Calculated properties

formula  symmetry  system  method  remark  result  expt.
Mo2IrCo2Pt3  Pmm2  -  v2-sregTM  -  near-Fermi-level density of states (DOS, window half-width ≈ 0.2 eV) 0.727 states/eV per atom; spin polarization near the Fermi level 12.34 %; maximum spin magnetic moment on a single atom 1.931 μ_B  -
HgSc2Zr  P4/mmm  using the MgSc2Zr cell parameters  BEEF-vdW  -  near-Fermi-level density of states (DOS, window half-width ≈ 0.2 eV) 1.157 states/eV per atom; mean magnitude of the group velocity on the Fermi surface 2.306 10⁵ m/s  -
Cu3Ag  I4/mmm  -  r2SCAN meta-GGA  -  near-Fermi-level density of states (DOS, window half-width ≈ 0.2 eV) 0.279 states/eV per atom; mean magnitude of the group velocity on the Fermi surface 11.38 10⁵ m/s  -
In2GaPBi2  I-4m2  +1.2% shear strain between [001] and [110]  r2SCAN meta-GGA  -  near-Fermi-level density of states (DOS, window half-width ≈ 0.2 eV) 0.040 states/eV per atom; strain energy 0.426 meV per atom; σ_shear 0.352 GPa  -
W3Au  Pm-3n  +1.6% strain along [111], no Poisson relaxation  AM05  doubtful  near-Fermi-level density of states (DOS, window half-width ≈ 0.2 eV) 0.638 states/eV per atom  -
Ru7Pb3  C2/m  -  HSE06 hybrid DFT  -  near-Fermi-level density of states (DOS, window half-width ≈ 0.2 eV) 0.470 states/eV per atom  -
Be2Ge  Fm-3m  -  r2SCAN meta-GGA  -  near-Fermi-level density of states (DOS, window half-width ≈ 0.2 eV) 0.065 states/eV per atom; modulus of rigidity (Hill average) 64.85 GPa; E_VRH 159.1 GPa; second-order elastic constant C11 152.9 GPa; second-order elastic constant C12 69.10 GPa; second-order elastic constant C44 86.92 GPa  -
RbCd4Bi3  P4/mmm  -  WC  doubtful  near-Fermi-level density of states (DOS, window half-width ≈ 0.2 eV) 0.189 states/eV per atom  -
L12 Ni3Fe  -  (111) biaxial strain, ε = +1.5%  HSE06 hybrid DFT  -  near-Fermi-level density of states (DOS, window half-width ≈ 0.2 eV) 0.166 states/eV per atom; spin polarization near the Fermi level 59.86 %; maximum spin magnetic moment on a single atom 3.573 μ_B; strain energy 6.557 meV per atom; average in-plane stress (tensile positive) 5.926 GPa  unstrained Fe0.25Ni0.75 (Pm-3m): ordered moment = 3.1 μB (single crystal, for Fe, 300 K, atomically ordered, neutron scattering)
Ru2BiO6  P-31m  (0001)-plane biaxial strain: +3%, cell clamped out of plane  r2SCAN meta-GGA  doubtful: the average over energy may be far from the value at the Fermi level itself, and can even change the other way  near-Fermi-level density of states (DOS, window half-width ≈ 0.2 eV) 0.783 states/eV per atom  -
NiBiNO  P4/nmm  under 3 GPa  DFT-LDA  -  near-Fermi-level density of states (DOS, window half-width ≈ 0.2 eV) 0.264 states/eV per atom  -
CsRbBi3  Fmmm  -  HSE06 hybrid DFT  -  near-Fermi-level density of states (DOS, window half-width ≈ 0.2 eV) 0.123 states/eV per atom  -
WNi7  Fm-3m  -  r2SCAN meta-GGA  -  near-Fermi-level density of states (DOS, window half-width ≈ 0.2 eV) 0.852 states/eV per atom; spin polarization near the Fermi level -43.86 %; maximum spin magnetic moment on a single atom 0.882 μ_B  -
CoPtNi2Ag4  I4mm  -  r2SCAN meta-GGA  -  near-Fermi-level density of states (DOS, window half-width ≈ 0.2 eV) 0.653 states/eV per atom; spin polarization near the Fermi level -41.92 %; second-order elastic constant C11 127.0 GPa; second-order elastic constant C12 164.3 GPa; second-order elastic constant C13 118.3 GPa; second-order elastic constant C33 173.5 GPa  -
CrPt6Sb  P4/mmm  -  DFT (PBEsol)  -  near-Fermi-level density of states (DOS, window half-width ≈ 0.2 eV) 1.042 states/eV per atom; spin polarization near the Fermi level 55.76 %; maximum spin magnetic moment on a single atom 2.748 μ_B  -
Sc5C  R-3m  shear strain of +1.5% between the [11-20] and [1-100] directions  DFT (PBEsol)  -  near-Fermi-level density of states (DOS, window half-width ≈ 0.2 eV) 1.373 states/eV per atom; strain energy 0.626 meV per atom; σ_shear 0.644 GPa  -
MoNbCo2Si4  P-4m2  -  DFT (PBEsol)  -  near-Fermi-level density of states (DOS, window half-width ≈ 0.2 eV) 0.863 states/eV per atom  -
TiMnGaC  P-6m2  -  r2SCAN meta-GGA  -  near-Fermi-level density of states (DOS, window half-width ≈ 0.2 eV) 0.535 states/eV per atom; spin polarization near the Fermi level -33.88 %; maximum spin magnetic moment on a single atom 1.939 μ_B  -
HfPt2Ni  I4/mmm  -  HSE06 hybrid DFT  -  near-Fermi-level density of states (DOS, window half-width ≈ 0.2 eV) 0.301 states/eV per atom; mean magnitude of the group velocity on the Fermi surface 6.138 10⁵ m/s; modulus of rigidity (Hill average) 99.79 GPa; E_VRH 261.3 GPa; second-order elastic constant C11 308.9 GPa; second-order elastic constant C12 184.7 GPa  -
Cr3SiP  Cmcm  -  DFT (PBEsol)  -  near-Fermi-level density of states (DOS, window half-width ≈ 0.2 eV) 1.042 states/eV per atom  -
CrB-type molybdenum monoboride  -  (100)-plane biaxial strain: +1%, cell clamped out of plane  DFT (PBEsol)  -  near-Fermi-level density of states (DOS, window half-width ≈ 0.2 eV) 0.463 states/eV per atom; mean magnitude of the group velocity on the Fermi surface 5.644 10⁵ m/s; strain energy 4.816 meV per atom; average in-plane stress (tensile positive) 7.383 GPa  -
CoIr2In3  P-3m1  -  PBEsol+SOC  -  near-Fermi-level density of states (DOS, window half-width ≈ 0.2 eV) 0.488 states/eV per atom; maximum spin magnetic moment on a single atom 0.748 μ_B; maximum absolute local orbital moment 0.043 μ_B  -
Sc2ZrTiCo4  P4/mmm  (100) biaxial strain, ε = +3.6%  DFT (PBEsol)  -  near-Fermi-level density of states (DOS, window half-width ≈ 0.2 eV) 0.689 states/eV per atom; spin polarization near the Fermi level 18.81 %; maximum spin magnetic moment on a single atom 0.718 μ_B; strain energy 24.89 meV per atom; average in-plane stress (tensile positive) 7.218 GPa  -
ordered BaIn2.5Al1.5  P-4m2  under 2 GPa  mTASK  -  near-Fermi-level density of states (DOS, window half-width ≈ 0.2 eV) 0.210 states/eV per atom  -
Co2Ag2Ir3  Cm  -  HISS  -  near-Fermi-level density of states (DOS, window half-width ≈ 0.2 eV) 0.249 states/eV per atom; spin polarization near the Fermi level 16.83 %; maximum spin magnetic moment on a single atom 2.314 μ_B  -
tungsten diarsenide  C2/m  (100)-plane biaxial strain: +2.4%, cell clamped out of plane  DFT (PBEsol)  -  near-Fermi-level density of states (DOS, window half-width ≈ 0.2 eV) 0.403 states/eV per atom; strain energy 20.82 meV per atom; average in-plane stress (tensile positive) 7.929 GPa  -
WCu7  Fm-3m  on the lattice of WCo7  DFT (PBEsol)  -  near-Fermi-level density of states (DOS, window half-width ≈ 0.2 eV) 0.931 states/eV per atom; maximum spin magnetic moment on a single atom 0.000 μ_B  -
Hf4AlC2Se  P-6m2  -  SG4  -  near-Fermi-level density of states (DOS, window half-width ≈ 0.2 eV) 0.193 states/eV per atom  -
PtAgF6  R-3  under 4 GPa  r2SCAN meta-GGA  doubtful: a missing or small moment may come from starting with too little spin, or none  near-Fermi-level density of states (DOS, window half-width ≈ 0.2 eV) 0.970 states/eV per atom  -
Ni3AlZn2Ga  C2/m  -2.4% biaxial strain in the (010) plane, other dimensions held  DFT (PBEsol)  -  near-Fermi-level density of states (DOS, window half-width ≈ 0.2 eV) 0.478 states/eV per atom; strain energy 17.91 meV per atom; average in-plane stress (tensile positive) -9.510 GPa  -
Ga4AlN2As3  R3m  (0001) biaxial strain, ε = +1%  DFT (PBEsol)  -  near-Fermi-level density of states (DOS, window half-width ≈ 0.2 eV) 0.073 states/eV per atom; strain energy 1.637 meV per atom; average in-plane stress (tensile positive) 1.764 GPa  -
Hf3Si2  P4/mbm  -  r²SCAN+SOC  -  near-Fermi-level density of states (DOS, window half-width ≈ 0.2 eV) 0.638 states/eV per atom  -